We ran harmonic transition-state theory on r²SCAN+rVV10//rev-vdW-DF2 on the I-elimination step cyclo[C(CH2CH3)(SiI3)CHCHCHCH]* → cyclo[C(CH2CH3)(SiI2)CHCHCHCH]* + I* on a CoSi2(110) slab with Co/Si termination (remark: the same calculation in rev-vdW-DF2 missed its lab check on barriers; further bonds break past the saddle) and found that its lg(k_fwd/s⁻¹) at 200 °C is 10.4, its lg(k_fwd/s⁻¹) at 300 °C is 10.9, its lg(k_fwd/s⁻¹) at 400 °C is 11.3, its log10 of the reverse reaction rate per site in s⁻¹ at unit coverages and 300 °C is -8.9 and its log10 of the reactive sticking coefficient at 300 °C is 0.0. When the reaction Al(CH3)2BrCl* → Al(CH3)2Br* + Cl* on Al-terminated D023-ZrAl3(110) is calculated with harmonic transition-state theory on r²SCAN+rVV10//rev-vdW-DF2 (remark: the same calculation in rev-vdW-DF2 missed its lab check on barriers), the lg(k_fwd/s⁻¹) at 200 °C is 6.8, the lg(k_fwd/s⁻¹) at 300 °C is 7.8, the lg(k_fwd/s⁻¹) at 400 °C is 8.5 and the log10 of the reverse reaction rate per site in s⁻¹ at unit coverages and 300 °C is 3.8. When the reaction Al(C2H5)3* → Al(C2H5)2* + C2H5* on Al/Ni-terminated NiAl(110) precovered with 2.1 PF3 per nm² (0.94 nm² cell) is calculated with harmonic transition-state theory on optB88-vdW//rev-vdW-DF2 (remark: the same calculation in rev-vdW-DF2 missed its lab check on clean surfaces' barriers; may be too fast, as any rise to the separated fragments isn't counted), the lg(k_fwd/s⁻¹) at 200 °C is 12.3, the lg(k_fwd/s⁻¹) at 300 °C is 12.4, the lg(k_fwd/s⁻¹) at 400 °C is 12.5 and the log₁₀ of the reaction probability per gas-surface collision at 300 °C, without blocking by the layer is 0.0. We ran harmonic transition-state theory on optB88-vdW//rev-vdW-DF2 on the reaction Al(dmap)* → Al* + dmap* on Al-terminated Ni2Al3(10-11) (dmap: 1-dimethylamino-2-propoxide) (remark: the same calculation in rev-vdW-DF2 missed its lab check on barriers; DFT didn't follow the whole path) and found that its lg(k_fwd/s⁻¹) at 200 °C is 5.8, its lg(k_fwd/s⁻¹) at 300 °C is 7.1, its lg(k_fwd/s⁻¹) at 400 °C is 7.9 and its log10 of the reverse reaction rate per site in s⁻¹ at unit coverages and 300 °C is 4.1. We ran harmonic transition-state theory on r²SCAN+rVV10//rev-vdW-DF2 on the reaction BH3* → BH2* + H* on Mo(321) precovered with 16.2 B per nm² (1.11 nm² cell) (remark: the same calculation in rev-vdW-DF2 missed its lab check on clean surfaces' barriers; the barrier may be too high, as the path starts above the reactants' lowest state; the surface itself rearranges; the layer rearranges into a higher form than its reference, and a lower one may exist; the search may have missed a lower arrangement of the layer) and found that its lg(k_fwd/s⁻¹) at 200 °C is 6.7, its lg(k_fwd/s⁻¹) at 300 °C is 7.9, its lg(k_fwd/s⁻¹) at 400 °C is 8.7, its log10 of the reverse reaction rate per site in s⁻¹ at unit coverages and 300 °C is 5.5 and its log10 of the reactive sticking coefficient at 300 °C is 0.0. When the reaction N2O* → N2* + O* on Ru(0001) precovered with 5.9 Cl per nm² (1.02 nm² cell) is calculated with harmonic transition-state theory on r²SCAN+rVV10//rev-vdW-DF2 (remark: the same calculation in rev-vdW-DF2 missed its lab check on clean surfaces' barriers; the saddle is mainly another motion than the bond's breaking), the lg(k_fwd/s⁻¹) at 200 °C is 3.6, the lg(k_fwd/s⁻¹) at 300 °C is 5.1, the lg(k_fwd/s⁻¹) at 400 °C is 6.2, the log10 of the reverse reaction rate per site in s⁻¹ at unit coverages and 300 °C is -21.9 and the log₁₀ of the reaction probability per gas-surface collision at 300 °C, without blocking by the layer is -3.7. When SiH2OH* → SiH2* + OH* on Si-terminated Mo5Si3(110) is calculated with harmonic transition-state theory on r²SCAN+rVV10//rev-vdW-DF2 (remark: the same calculation in rev-vdW-DF2 missed its lab check on barriers), the lg(k_fwd/s⁻¹) at 200 °C is 2.9, the lg(k_fwd/s⁻¹) at 300 °C is 4.6, the lg(k_fwd/s⁻¹) at 400 °C is 5.8 and the log10 of the reverse reaction rate per site in s⁻¹ at unit coverages and 300 °C is 8.2. We ran harmonic transition-state theory on RPBE//rev-vdW-DF2 on Rh(CH2CHCH2)(CO)2* + O* → Rh(CO)2* + CH2CH(CH2)O* over Rh(211) at an O precoverage of 7.5 per nm² (surface cell area 1.07 nm²) (remark: the layer rearranges into a higher form than its reference, and a lower one may exist; the barrier may be too low, as DFT didn't follow the whole path; DFT didn't follow the whole path; may be too fast, as any rise to the separated fragments isn't counted) and found that its lg(kf/s⁻¹) at 200 °C, site-normalised, unit coverages is -7.4, its lg(kf/s⁻¹) at 300 °C, site-normalised, unit coverages is -4.0 and its lg(kf/s⁻¹) at 400 °C, site-normalised, unit coverages is -1.6. When C2H6(ads) → C2H5(ads) + H(ads) on tetragonal MoSi2(110) (Mo/Si termination) is calculated with harmonic transition-state theory on RPBE//rev-vdW-DF2 (remark: the reactant is unbound in this method, so this means little), the lg(k_fwd/s⁻¹) at 200 °C is 1.3, the lg(k_fwd/s⁻¹) at 300 °C is 3.2 and the lg(k_fwd/s⁻¹) at 400 °C is 4.5. We ran harmonic transition-state theory on RPBE//rev-vdW-DF2 on Hf(NH2)F(ads) → HfF(ads) + NH2(ads) on mixed-terminated (Hf/N) HfN(100) and found that its lg(k_fwd/s⁻¹) at 200 °C is -3.5, its lg(k_fwd/s⁻¹) at 300 °C is -0.7, its lg(k_fwd/s⁻¹) at 400 °C is 1.3 and its log10 of the reverse reaction rate per site in s⁻¹ at unit coverages and 300 °C is 8.6. We ran harmonic transition-state theory on RPBE//rev-vdW-DF2 on CHCHC* decomposition to CHC* and CH* over the Si-terminated (210) facet of HfSi (lattice parameters ordered b < c < a) and found that its lg(k_fwd/s⁻¹) at 200 °C is -2.8, its lg(k_fwd/s⁻¹) at 300 °C is 0.2, its lg(k_fwd/s⁻¹) at 400 °C is 2.2 and its log10 of the reverse reaction rate per site in s⁻¹ at unit coverages and 300 °C is 4.8. When the reaction SiIN(CH3)2* → N(CH3)2* + SiI* on Si/Ti-terminated Ti5Si3(0001) is calculated with harmonic transition-state theory on optB88-vdW//rev-vdW-DF2 (remark: the same calculation in rev-vdW-DF2 missed its lab check on barriers; the program warned about an electronic state), the lg(k_fwd/s⁻¹) at 200 °C is 2.2, the lg(k_fwd/s⁻¹) at 300 °C is 4.3, the lg(k_fwd/s⁻¹) at 400 °C is 5.7 and the log10 of the reverse reaction rate per site in s⁻¹ at unit coverages and 300 °C is 5.5.